DFT results

CsRb2At3 [No. 164], -0.5% biaxial strain in the (0001) plane
functional: DFT (LDA)
computed smallest direct gap: 2.997 eV

MgMoSe4 [No. 15], -3% biaxial strain in the (010) plane
functional: r2SCAN+rVV10
density of states within about 0.4 eV of the Fermi level: 0.393 states/eV per atom
energy relative to the unstrained cell: 12.13 meV/atom
mean in-plane stress, positive in tension: -2.680 GPa

GaAl3PAs3 [Cm], on the lattice of GaAl3PSb3
functional: HSE12s
computed band gap: 1.2 eV

Rb2TeS2 [No. 36], +3% biaxial strain in the (001) plane
functional: DFT (r2SCAN)
static dielectric constant: 9

CsRbSn2O3 [No. 166], -0.8% biaxial strain in the (10-10) plane
functional: DFT (r2SCAN)
remark: without LO-TO splitting
highest zone-center phonon frequency: 698 cm⁻¹

ZrTiCu4In2 [P4/mmm]
functional: DFT (r2SCAN)
resistivity at 300 K: 19 μΩ cm

TlAlS2 [No. 119]
functional: OFR2
computed band gap: 1.6 eV

BeCdPb2P4 [No. 82], on the lattice of BeCdSn2P4
functional: PBEsol+D3
computed band gap: 0.0 eV

Sc2HfZrTi4Sb4 [Amm2]
functional: DFT (r2SCAN)
volume: 21 Å³ per atom

TaTi2Ru [No. 123]
functional: DFT-PBEsol
lowest optical phonon at the zone centre (negative if imaginary): 132.7 cm⁻¹
resistivity from phonons at 300 K (in the basal plane): 19.27 μΩ cm
resistivity from phonons at 300 K (along c): 39.19 μΩ cm
electron-phonon coupling constant λ: 0.603
electrons' mean free path at 300 K: 4.240 nm

TiPtPd [No. 129]
functional: DFT (r2SCAN)
lowest optical phonon at the zone centre (negative if imaginary): 73.98 cm⁻¹

LaFeCoP2 [No. 119]
functional: HSE12s
density of states within about 0.2 eV of the Fermi level: 0.267 states/eV per atom

RbScS2 [P63/mmc]
functional: PET-OMAD-S+D3(BJ) (machine-learned potential)
mean lattice thermal conductivity at 300 K: 5.172 W/(m K)
lattice thermal conductivity across the c axis at 300 K: 5.945 W/(m K)
lattice thermal conductivity along the c axis at 300 K: 3.625 W/(m K)
mean lattice thermal conductivity at 300 K with a single isotope of each element: 5.208 W/(m K)

LiSrP [No. 187]
functional: rSCAN
formation energy: -1.1 eV per atom

SrCa2O3 [Immm]
functional: rigid-ion Morse (force field)
lowest optical phonon at the zone centre (negative if imaginary): -129.5 cm⁻¹

YPtNi [No. 74]
functional: HSE12s+SOC
density of states within about 0.2 eV of the Fermi level: 0.394 states/eV per atom

CaRhP [No. 194]
functional: mTASK
density of states within about 0.2 eV of the Fermi level: 0.564 states/eV per atom

In4Al2AsBi5 [P3m1], on the lattice of In4Al2AsSb5
functional: PET-MAD-S 1.6 (machine-learned potential)
lowest optical phonon at the zone centre (negative if imaginary): 18.44 cm⁻¹

ordered Mg0.5Hg0.5S [No. 141]
functional: MACE-MPA-0 (machine-learned potential)
bulk modulus: 61 GPa

AuPd [No. 141], on the lattice of PtPd
functional: DFT (r2SCAN)
resistivity times mean free path, ρλ (along c): 15.31 10⁻¹⁶ Ω m²

NbMoSi4 [No. 123]
functional: DFT (LDA)
volume: 14 Å³ per atom

ScAuO2 [No. 194], -0.5% biaxial strain in the (0001) plane
functional: LAK
mean electron effective mass: 0.64 electron masses

La2Rh4NiPdB2 [I4/mmm], +3% uniaxial strain along [001]
functional: HISS
density of states within about 0.2 eV of the Fermi level: 0.134 states/eV per atom
energy relative to the unstrained cell: 9.100 meV/atom
uniaxial stress, positive in tension: 6.251 GPa

Ba3GeSn2O9 [No. 164]
functional: mBEEF
remark: doubtful: it includes the strain energy of another functional's geometry
formation energy: -2.4 eV per atom

GeC [No. 166], +3% biaxial strain in the (10-10) plane, other dimensions held
functional: hybrid DFT (HSE06)
computed smallest direct gap: 2.365 eV

TiSn2 [No. 70]
functional: DFT-PBEsol
resistivity at 300 K: 18 μΩ cm

Ti3Ir2Pt [No. 123], -2.4% biaxial strain in the (001) plane
functional: DFT-PBEsol
remark: without LO-TO splitting
highest zone-center phonon frequency: 296 cm⁻¹

ZrMoSi2 [No. 11]
functional: PET-OMat-S (machine-learned potential)
remark: doubtful: it relaxed to a cell whose proportions differ from the given one's by over 8%
shear modulus (Hill average): 95.91 GPa
Young's modulus (Hill average): 242.3 GPa
Poisson's ratio (Hill average): 0.263
longitudinal speed of sound in a polycrystal: 6.846 km/s
transverse speed of sound in a polycrystal: 3.881 km/s
elastic Debye temperature: 511.3 K

ZnN [No. 216]
functional: BEEF-vdW
remark: without LO-TO splitting
highest zone-center phonon frequency: 387 cm⁻¹

1T-PtS2, at 3 GPa
functional: HSE06+D3(BJ)
remark: doubtful: the gap is so narrow that the bands may be crossed or inverted
computed band gap: 0.1 eV
experimental value: PtS2 (P-3m1) at ambient pressure: band gap 0.95 eV (layer-type structure)

VMg3Se4 [P-43m]
functional: PBEsol+DMFT
largest lasting moment of a d shell in the paramagnet: 2.886 μB
largest instantaneous moment of a d shell: 3.047 μB

Y3AgAu2Cu3In3 [No. 44]
functional: DFT-PBEsol
formation energy: -0.5 eV per atom